Simulation summary

crystal	case	functional	remark	result
surface-hydroxylated m-HfO$_2$($\bar{1}$11) (2.3 OH_t and 2.3 OH_br per nm²)	C atom (bonded to 3 H and Zn) of intact adsorbed ZnMe2, coverage 0.76 per nm²	r2SCAN ΔSCF on r2SCAN+rVV10 geometries	its lab check passed, but had no case like this	C 1s binding energy (referenced to the vacuum level of the adsorbate-free surface, calibrated to one measured line) 288.43 eV
OH-terminated amorphous SiO$_2$ (4.1 OH nm⁻²)	C atom (in C2H5OSi; bonded to 2 H, O and C) of the adsorbed product of the step O-H* + (O)2Si(OEt)2* → (O)3Si(OEt)* + EtOH (earlier: Si(OEt)4 binds at O-H and loses OEt as EtOH, then the grafted group loses OEt as EtOH to another O-H), coverage 0.69 per nm²	r2SCAN ΔSCF on r2SCAN+rVV10 geometries	its lab check passed, but had no case like this; one small patch, and a learned potential made the glass; the surface is metastable, as it has a lower form; the product may have lower forms	C 1s binding energy (referenced to the vacuum level of the adsorbate-free surface, calibrated to one measured line) 292.00 eV
adsorbate-free Ru(0001)	C atom (bonded to H and 2 C, and to Ru of the surface; C-C 1.44 to 1.46 Å, C-surface Ru 2.24 Å) of intact adsorbed Ru(acac)3, coverage 0.63 per nm²	r2SCAN ΔSCF on r2SCAN+rVV10 geometries	its lab check passed, but had no case like this; partly dissociated, with a bond stretched by over 18%	C 1s core-level binding energy (CLBE, Fermi-level reference, aligned to one measured peak) 284.24 eV
hydroxylated ($\bar{1}$11) surface of monoclinic ZrO$_2$ with 4.5 bridging OH groups per nm²	C atom (bonded to 3 H and C; one of 4 alike) of intact adsorbed SiH2(NEt2)2, coverage 0.75 per nm²	PBEsol ΔSCF on r2SCAN+rVV10 geometries	its lab check passed, but had no case like this; a bond of the surface opens	C 1s binding energy (referenced to the vacuum level of the adsorbate-free surface, calibrated to one measured line) 289.59 eV
clean β-Si$_3$N$_4$(0001) slab	C atom (in C5H5Mg; bonded to H and 2 C, and to Si of the surface; one of 2 alike) of reacted MgCp2 (split into C5H5Mg (on N and Si) and C5H5 (on Si)), coverage 0.67 per nm²	PBEsol ΔSCF on r2SCAN+rVV10 geometries	its lab check passed, but had no case like this; the surface is metastable, as it has a lower form; other products may be lower	C 1s binding energy (referenced to the vacuum level of the adsorbate-free surface, calibrated to one measured line) 290.25 eV
hydroxylated wurtzite ZnO(0001) (5.6 bridging OH/nm²)	C atom (in C5H13InNO; bonded to 2 H, C and In) of the adsorbed product of the step O-InMe(dmp)* + H2O → O-In(OH)(dmp)* + CH4 (earlier: InMe2(dmp) binds at O-H and loses Me as CH4; dmp = 3-dimethylaminopropyl), coverage 0.92 per nm²	PBEsol ΔSCF on r2SCAN+rVV10 geometries	its lab check passed, but had no case like this; the slab has an unscreened polarization field; the slab's own field lowers the top's lines by roughly 0.2 eV against the substrate's; the product may have lower forms	C 1s binding energy (referenced to the vacuum level of the adsorbate-free surface, calibrated to one measured line) 287.54 eV
amorphous Al$_2$O$_3$ surface at a coverage of 7.2 F atoms per nm²	C atom (bonded to 3 H and Pt; one of 3 alike) of intact adsorbed Pt(MeCp)Me3, coverage 0.90 per nm²	PBEsol ΔSCF on r2SCAN+rVV10 geometries	its lab check passed, but had no case like this; one small patch, and a learned potential made the glass; the surface is metastable, as it has a lower form	C 1s binding energy (referenced to the vacuum level of the adsorbate-free surface, calibrated to one measured line) 290.07 eV
OH-terminated amorphous InGaZnO$_4$ (6.9 OH nm⁻²)	C atom (in C2H5Ga; bonded to 2 H, C and Ga) of the adsorbed product of the step O-H* + O-GaEt2* → (O)2GaEt* + C2H6 (earlier: GaEt3 binds at O-H and loses Et as C2H6), coverage 0.86 per nm²	r2SCAN ΔSCF on r2SCAN+rVV10 geometries	its lab check passed, but had no case like this; one small patch, and a learned potential made the glass; the surface is metastable, as it has a lower form; the product may have lower forms	C 1s binding energy (referenced to the vacuum level of the adsorbate-free surface, calibrated to one measured line) 288.74 eV